HSE06-D3(BJ)//r2SCAN+rVV10 run on H-covered diamond(111) at 1 monolayer (H : top C = 1:1), etch step (*C)3CH + CH3(g) → (*C)3C• + CH4(g) (CH3• taking H), A_cell = 0.88 nm² (remark: not checked against measurements) finished: reactant adsorption energy (negative if bound) = -0.12 eV, reaction energy from separated reactants to separated products = -0.29 eV, ΔE_rxn from isolated reactants to adsorbed products (before desorption) = -0.45 eV, E_des of the gaseous product = 0.16 eV
r2SCAN ΔSCF on HSE06 geometries run on a-HfO2/a-In3GaZn2O8 stack, O atom (bonded to 3 Hf at 2.04 to 2.16 Å; 6.0 Å into the amorphous HfO2 from the interface) in a stack (remark: atoms' shifts narrowly missed their lab check; one small model of the interface) finished: O 1s binding energy shift relative to the average inside the amorphous HfO2 = -0.37 eV
optB86b-vdW on r2SCAN geometries run on TiSi2 (space group #63), Ta solute, Δμi ≤ 0 and vacancy E_f ≥ 0 as the only bounds on the rich limits, no limits from other compounds (remark: not checked against measurements) finished: equilibrium activation energy for diffusion by the interstitial mechanism, relative to its most stable site (Ti-rich limit) = 6.14 eV, equilibrium activation energy for diffusion by the interstitial mechanism, relative to its most stable site (Si-rich limit) = 7.45 eV
ωB97X-D3(BJ) run on transition state for the gas-phase protolysis reaction Al(CH3)2Cl + H2O2 → Al(CH3)(OOH)Cl + CH4, singlet pathway finished: interatomic distance R(H-C) of the incipient bond = 1.49 angstrom, forming-bond H-C Mayer BO = 0.36
r2SCAN+rVV10 run on porous organosilica glass (SiCOH) with Me/Si = 2/3 (simulation cell: Si27C18O45H54), reaction Si-O + H2S → Si-SH + H-O of one molecule with one Si-O bond, scission of a representative 1.62 Å bond, with 3 O and 1 C around the attacked silicon and 2 Si subtending 141° at the leaving oxygen (remark: not checked against measurements; the glass is a bond-switching model) finished: energy of the pre-reaction complex relative to the gas-phase molecule and the bare glass = -0.29 eV
r2SCAN ΔSCF on r2SCAN+rVV10 geometries run on Ru(0001) surface with a 1/4 ML p(2×2) oxygen adlayer in hcp hollow sites, C atom (bonded to 2 H, C and P) of intact adsorbed BuPO3H2, coverage 0.57 × 10¹⁴ cm⁻² (remark: its lab check passed, but had no case like this) finished: BE(C 1s) relative to the Fermi edge with single-line experimental calibration = 285.09 eV
LAK on r2SCAN geometries run on SiC (polytype 3C, space group F-43m, dopant O, Si-site dopant occupancy 6.25%, concentration 3.0×10²¹ cm⁻³), host at its undoped r2SCAN lattice constants, regularly spaced neutral dopants with local mm2 symmetry, without spin-orbit effects (remark: not checked against measurements) finished: shift on doping of the fourth-lowest level into which the valence band edge splits (majority spin) = 0.485 eV, spectral weight of the fourth-lowest level into which the valence band edge splits (majority spin) = 11 %
r2SCAN+rVV10 run on H-terminated Si(100)-(2×1) (one H per dimer atom), etch step (*Si)2(*SiH)Si• + Cl2(g) → (*Si)2(*SiH)SiCl + Cl(g) (the dangling bond taking Cl from Cl2), A_cell = 1.18 nm² (remark: this method missed its lab check on barriers; other bonds change too; semilocal DFT tends to lower or remove radicals' barriers) finished: activation energy of the reverse reaction starting from the adsorbed products = 3.39 eV, maximum energy increase from any state to any later state along the reaction path, counting desorption = 1.89 eV
DD-RSH-CAM run on Al3InAs4 (space group #215), Pt substitutional on Al (Pt_Al), ordered alloy finished: Pt–As nearest-neighbour bond length for charge -2 = 2.45 angstrom, distance of the Pt atom from the lattice site, charge -2 = 0.01 angstrom
r²SCAN run on InGaZnO4 (space group P2/m), Ga on Zn's site next to a vacancy of In, with its cations ordered, on the In site with 6 O neighbours at a mean 2.19 Å, net spin 1 μB at charge -1 and 0 μB at charge -2 (remark: from an extrapolated curve; such barriers missed their lab check, and real ones can be far lower) finished: Marcus-theory energy barrier to electron capture, initial charge -1 = 0.36 eV, classical hole capture barrier at charge -2 from the configuration coordinate diagram = 0.00 eV, nonradiative hole capture barrier in the Marcus approximation, charge state -2 before capture = 0.00 eV
one-shot HSE06 on r2SCAN+rVV10 orbitals and geometries run on substrate-free HfO2 film with a thickness of 6 cation layers, cut parallel to the (010) plane of the polar Pca21 crystal, polar axis: c, adsorbed H2O: 2 per face, cell area: 26 Å² (remark: the same calculation in r2SCAN+rVV10 missed its lab check; the bare film is only metastable) finished: adsorption energy per H2O relative to the bare film (negative if favorable) = -1.643 eV
LAK on r2SCAN geometries run on amorphous indium gallium zinc oxide with an atomic ratio of In:Ga:Zn = 1:3:2, Zn atom (bonded to 5 O at 1.95 to 2.32 Å), non-defective cell, melt-quench realization 6 (remark: such values missed their lab check; a learned potential made the glass) finished: electric quadrupole interaction constant C_Q(⁶⁷Zn) = -23.0 MHz
r²SCAN run on ZrC (space group #225), under (110)[1-10] shear, all other stress components relaxed (remark: not checked against measurements; in r2SCAN an instability sets in before the peak) finished: engineering shear strain γm corresponding to the stress maximum = 28 %
LAK with a full core hole on r2SCAN geometries run on amorphous Ga-Zn-O with Ga:Zn = 5:1, O atom (neighbours Ga at 1.88 Å (which has 4 O), Ga at 1.90 Å (5 O), Ga at 1.91 Å (4 O); 2.16 Å from the defect) at an O vacancy (charge +2; the missing O was bonded to 2 Ga and 1 Zn; nearest metals Ga at 2.1 Å, Ga at 2.5 Å, Zn at 2.6 Å, Ga at 2.9 Å and Ga at 3.3 Å), broadening = 1 eV, energy calibrated to expt. ZnO peak (remark: such values missed their lab check; a learned potential made the glass; includes a lasting rearrangement of the glass) finished: O K-edge onset energy (σ = 0.25 Mb) = 533.09 eV, spectral centroid Ec of the oxygen K-edge absorption in the range 528 to 548 eV = 538.36 eV, O K-edge XAS peak position (1st of 2 peaks) = 534.9 eV, O K-edge photoabsorption peak location (no. 2 of 2) = 537.7 eV
LDA run on wurtzite AlN alloyed with Ca and Ti at 16.7% and 16.7% of the cation sites, respectively, (0001) film, biaxial strain ε = +3%, one Al32Ca8Ti8N48 quasirandom cell, lowest-lying unconstrained +P to −P path found, 48 f.u. (remark: not checked against measurements) finished: polarization switching barrier = 35.9 meV per formula unit
r2SCAN+rVV10 on r2SCAN geometries run on gold interstitial in amorphous HfO2, +2 charge state, Fermi level at the middle of the gap, averaged over supercells using the most stable site in each (remark: not checked against measurements; a learned potential made the glass; the glass settled further in some cells) finished: E_sol (ref. bulk Au) = 3.61 eV, solution energy relative to a free Au atom = -0.21 eV
G0W0 from r2SCAN + r2SCAN relaxation energies run on ScAl7N8 (space group Cm), interstitial Ar, an ordered alloy (remark: the carriers may be the host's own; a lower state may be missing; the guest may have taken a host atom's site; an unsure finite-size correction; the host's gap may be too narrow; not converged with the cell's size; not checked against measurements) finished: (+2/+3) CTL above the VBM = 1.23 eV
RPBE//r2SCAN+rVV10 run on α-AlF3, (11-20) surface, reaction Al(CO)* + CO(g) → Al(CO)2* at a top Al atom (originally bonded to 5 F), 1.39 nm² slab cell (remark: not checked against measurements; a state may be metastable) finished: energy change on ligand uptake = 0.63 eV
r2SCAN+rVV10 run on individual V atom on a free-standing 1H-WSe2 monolayer in which O occupies one Se site of the upper Se plane, at the lowest-energy site (remark: a lower state that displaces an atom of the sheet isn't counted) finished: z − z_mid, with z_mid the mid-plane of the sheet = 2.04 angstrom, atoms-in-molecules (AIM) charge on V = 1.06 e, Hirshfeld spin population of V, N↑ − N↓ = 2.49 Bohr magnetons, N↑ − N↓ = 3 Bohr magnetons, d_min(V–O) = 1.81 angstrom, d_min(V–W) = 2.49 angstrom
HSE06 ΔSCF on r2SCAN+rVV10 geometries run on AlN(0001) with OH (θ = 3/4) and H2O (θ = 1/4) coadsorbed on separate top-layer Al atoms, N atom (in C8H26HfN4; bonded to H, 2 C and Hf; donating an H bond to O; one of 2 alike) of reacted Hf(NMe2)4 (turned into C8H26HfN4 (with H2 from the slab, on O)), coverage 1.00 × 10¹⁴ cm⁻² (remark: its lab check passed, but had no case like this; the slab has an unscreened polarization field; the surface is metastable, as it has a lower form; the slab's own field lowers the top's lines by roughly 0.55 eV against the substrate's; other products may be lower) finished: EB(N 1s) (adsorbate-free surface E_vac = 0, calibrated to one experimental line) = 405.33 eV, XPS chemical shift of N 1s from the substrate component = 3.44 eV
binary-encounter-Bethe (BEB) theory on G0W0 levels//ωB97X-D3(BJ) run on gaseous AlMe2(Me-amd), name: (N,N'-dimethylacetamidinato)dimethylaluminium (remark: not checked against measurements) finished: position of the maximum in the electron ionisation cross-section = 71 eV
r²SCAN run on interstitial H in amorphous In-Sn oxide (In:Sn = 9:1), charge +1, as a hydroxyl whose O is bonded to In at 2.17 Å, In at 2.31 Å, In at 2.43 Å, with the next O 2.25 Å from H (remark: a learned potential made the glass; this method's wavenumbers just missed their lab check) finished: harmonic vibrational frequency of the O-H stretch = 3657 cm⁻¹, O-H bond length = 0.971 angstrom, net atomic charge of H from Bader analysis = 0.57 e
HISS run on O vacancy near the amorphous Al2O3/amorphous SiO2 interface, 0.5 Å into the amorphous Al2O3 from interface 2, total charge +1, reaction: H in the O vacancy → the vacancy + H on a nearby anion (remark: one path at one site in one model; not checked against measurements) finished: forward barrier height = 2.58 eV, backward barrier = 1.44 eV, reaction energy ΔEr (EFS − EIS) = 1.15 eV
r2SCAN+rVV10 run on polar orthorhombic (Pca21) ZrO2 with La on 6.25% of the cation sites and compensating vacancies on 1.56% of the O sites, (111) film at -2% biaxial strain, one quasi-random Zr30La2O63 cell, lowest unconstrained path found for polarization reversal in 32 formula units finished: V‡ per cation site = 34.21 Å3, computed band gap (at the transition state) = 3.81 eV
PBEsol on HSE06 geometries run on amorphous Al2O3 on amorphous InGaZn4O7, O vacancy (charge +2; 1.4 Å into the amorphous InGaZn4O7 from the interface; nearest its centre are O at 2.1 Å, In at 2.3 Å and In at 2.4 Å) in a stack (remark: atoms' shifts narrowly missed their lab check; one small model of the interface) finished: defect-induced O 1s BE shift in the initial-state approximation (one atom, 2.1 Å from the defect center) = 0.78 eV, defect-induced In 3d BE shift in the initial-state approximation (one atom, 2.3 Å from the defect center) = 0.67 eV, defect-induced In 3d BE shift in the initial-state approximation (one atom, 2.4 Å from the defect center) = 0.58 eV, defect-induced chemical shift of the zinc 2p binding energy (initial state, one atom, lower-valued of 2 environments at 2.6 Å from the defect centre) = 0.90 eV, defect-induced Zn 2p XPS binding energy shift in the initial-state approximation for the one atom of the higher-valued of 2 types located 2.6 Å from the center of the defect = 1.17 eV, defect-induced O 1s BE shift in the initial-state approximation (one atom, 2.6 Å from the defect center) = 1.00 eV
HSE06 on r2SCAN geometries run on amorphous indium gallium zinc oxide with an atomic ratio of In:Ga:Zn = 3:2:1, O atom (bonded to 2 In and 1 Zn; 3.01 Å from the defect) at an O vacancy (charge 0; the missing O was bonded to 3 In; nearest metals In at 1.9 Å, In at 1.9 Å, In at 2.5 Å, In at 3.0 Å and Ga at 3.4 Å) (remark: such values missed their lab check; a learned potential made the glass) finished: ¹⁷O quadrupole coupling C_Q (eQV_zz/h) = 4.65 MHz
HSE06//r2SCAN+rVV10 run on HF-modified β-Ga2O3(010) (2.9 HF nm⁻² adsorbed, hydroxylated starting surface with terminal/bridging OH = 5.8/5.8 nm⁻²), reaction HF(g) → HF(surface, split or whole), 1.37 nm² slab cell (remark: not checked against measurements; the starting surface has a lower form) finished: integral reaction energy at this coverage, averaged from zero coverage = -1.05 eV, mean ΔE_rxn from 1.5 nm⁻² up to this coverage = -0.98 eV
r2SCAN+rVV10 run on amorphous SiO2 of low density, reaction Si-O + H2 → Si-H + H-O of one molecule with one Si-O bond, at one 1.64 Å bond picked for a low product, with the attacked Si bonded to 4 O, and the leaving O to 2 Si at an angle of 134° to the bond (remark: this method missed its lab check on reaction energies; the glass is a bond-switching model) finished: reaction free energy (25 °C, 1 bar of each gas) = 0.97 eV, reaction free energy (400 °C, 1 bar of each gas) = 1.43 eV, reaction free energy (900 °C, 1 bar of each gas) = 2.04 eV
r2SCAN with HSE06 band edges run on AlGa7As8 (space group #216), Mg substitutional on Ga (Mg_Ga), ordered alloy, 24g site, CN = 4 (As), mean bond 2.46 Å (remark: this method missed its lab check) finished: most positive stable charge = 0.00 e, lower end of the stable charge-state range = -1 e
LAK on r2SCAN geometries run on amorphous indium gallium zinc oxide with an atomic ratio of In:Ga:Zn = 1:3:6, Zn atom (neighbours O at 1.94, 1.96, 2.03 and 2.08 Å; nearest metal Zn at 2.90 Å; 4.67 Å from the defect) at an O vacancy holding one H (charge 0; as H on metal; the missing O was bonded to 3 In and 1 Zn; nearest metals Zn at 2.3 Å, In at 2.3 Å, In at 2.3 Å, In at 2.6 Å and In at 3.0 Å) (remark: not checked against measurements; a learned potential made the glass; it may ionize in a larger cell; the isotropic part lacks core polarization; this form is never the stable one in HSE06) finished: a_iso(⁶⁷Zn) = 43.4 MHz, ⁶⁷Zn hyperfine principal value (smallest in magnitude) = 42.2 MHz, intermediate-magnitude principal value of the ⁶⁷Zn hyperfine tensor = 42.7 MHz, ⁶⁷Zn hyperfine principal value (largest in magnitude) = 45.5 MHz
r2SCAN+rVV10 run on Ba/Ta co-substituted Pca2₁ ZrO2 (Ba on 3.12% of cation sites, Ta on 6.25% of cation sites), 0 GPa, one Zr29Ta2BaO64 quasirandom supercell, spatially uniform +P to −P switching, tetragonal pathway (remark: not checked against measurements) finished: polarization switching barrier = 44.3 meV per formula unit, reaction energy of polarization switching, E_final − E_initial, without dopant rearrangement = -6.3 meV per formula unit, spontaneous polarisation along c, taken as half the switched charge = 53.7 μC/cm2
HSE run on alpha-Al2O3 (space group R-3c), Hf on Al's site next to a vacancy of Al, charge +1, spin 3/2, about C1 symmetry, nucleus: O with 3 Al at 1.87 to 1.95 Å, with the most spin (remark: the ground state is unsure) finished: ¹⁷O isotropic hyperfine coupling constant = -16.8 MHz, ¹⁷O dipolar hyperfine coupling T (A∥ = a_iso + 2T) = -41.2 MHz, quadrupolar coupling constant χ of oxygen-17 = -13.3 MHz, EFG asymmetry (Vxx − Vyy)/Vzz = 0.19, local spin population from Voronoi analysis = 0.804 electrons, integrated s spin density inside the atomic PAW sphere = 0.012 electrons